Simulation summary

V11Ti2 in R-3m, no. 166, neutral point defect Vac_V (6-fold site), 52-atom cell
functional: HSEsol
density of states within about 0.4 eV of the Fermi level: 0.888 states/eV per atom

Mg2La2Sb2O in I4/mmm
functional: LDA
density of states within about 0.4 eV of the Fermi level: 0.479 states/eV per atom

ZnNi2Y in Pmma, no. 51, point defect Pd_Ni (11-fold site), 12.5% Pd
functional: GGA-PBEsol
density of states within about 0.4 eV of the Fermi level: 0.694 states/eV per atom

Ni2PdPt3Si6 in Pmm2, no. 25
functional: GGA-PBEsol
density of states within about 0.4 eV of the Fermi level: 0.270 states/eV per atom

Au in R-3m, neutral Au vacancy, 27-atom cell
functional: r²SCAN
remark: doubtful
density of states within about 0.4 eV of the Fermi level: 0.244 states/eV per atom

SnIn2Ni5 in Cmmm, no. 65
functional: HSE
remark: doubtful: the average over energy may be far from the value at the Fermi level itself, and can even change the other way
density of states within about 0.4 eV of the Fermi level: 0.383 states/eV per atom

Y3Rh2NiIn3 in P31m, Lu substituting for Y, 1 in 9
functional: HSE
density of states within about 0.4 eV of the Fermi level: 0.505 states/eV per atom

Ga4ZnAu3La2 in P-4m2, no. 115
functional: r²SCAN
density of states within about 0.4 eV of the Fermi level: 0.423 states/eV per atom

PtCaGe in P31m, no. 157, neutral point defect Pt_i, 27-atom cell
functional: r²SCAN
density of states within about 0.4 eV of the Fermi level: 0.324 states/eV per atom

TbNiBC in P4/nmm
functional: HSE
density of states within about 0.4 eV of the Fermi level: 0.153 states/eV per atom
spin polarisation near the Fermi level: 11.66 %
largest spin moment on one atom: 5.951 μB

ordered Zr0.625Ti0.375Se in Cm, no. 8
functional: TASK
density of states within about 0.4 eV of the Fermi level: 0.380 states/eV per atom

Ag2Te2S in P-1, no. 2, point defect Bi_Te (next to 3 Ag and 1 Te), 1 in 12
functional: LDA
density of states within about 0.4 eV of the Fermi level: 0.385 states/eV per atom

Pt6Ni5Al in C2/m
functional: LDA
density of states within about 0.4 eV of the Fermi level: 1.423 states/eV per atom
spin polarisation near the Fermi level: -29.67 %
largest spin moment on one atom: 0.569 μB

CsCl-type InRh, point defect Cr_Rh, 1 in 16
functional: GGA-PBEsol
density of states within about 0.4 eV of the Fermi level: 0.505 states/eV per atom
spin polarisation near the Fermi level: 1.11 %
net spin moment of the cell: 2.561 μB
largest spin moment on one atom: 3.209 μB

ScPt2Ag in I4/mmm, Cd substituting for Ag, 1 in 8
functional: r²SCAN
density of states within about 0.4 eV of the Fermi level: 0.330 states/eV per atom

Rh6Hf2C in Fm-3m, no. 225, neutral point defect O_i, 36-atom cell
functional: mBEEF
density of states within about 0.4 eV of the Fermi level: 0.558 states/eV per atom

CsCl-type RuSi, point defect Zn_Ru, 1 in 16
functional: HSE
density of states within about 0.4 eV of the Fermi level: 0.162 states/eV per atom

Pt2Sn3 in P63/mmc
functional: vdW-DF3-opt2
density of states within about 0.4 eV of the Fermi level: 0.343 states/eV per atom

Sn2Al4Ca3 in P31m, no. 157
functional: GGA-PBEsol
density of states within about 0.4 eV of the Fermi level: 0.342 states/eV per atom

Pd4RhFe4 in I4/mmm, no. 139
functional: GGA-PBEsol
density of states within about 0.4 eV of the Fermi level: 1.029 states/eV per atom
spin polarisation near the Fermi level: -42.37 %
largest spin moment on one atom: 2.974 μB

ZnPdCoSc in F-43m, no. 216, point defect Au_Pd, 1 in 8
functional: r²SCAN
density of states within about 0.4 eV of the Fermi level: 0.584 states/eV per atom
spin polarisation near the Fermi level: -18.85 %
net spin moment of the cell: 5.228 μB
largest spin moment on one atom: 1.373 μB

Ag3AsO4 in P-43n, no. 218
functional: rev-vdW-DF2
density of states within about 0.4 eV of the Fermi level: 0.283 states/eV per atom

Ir3Ru in P6_3/mmc, no. 194, point defect Cr_Ru, 1 in 6
functional: HSE
density of states within about 0.4 eV of the Fermi level: 0.849 states/eV per atom

GaMg2Ge in P2_1/m, no. 11
functional: r2SCAN+rVV10
density of states within about 0.4 eV of the Fermi level: 0.208 states/eV per atom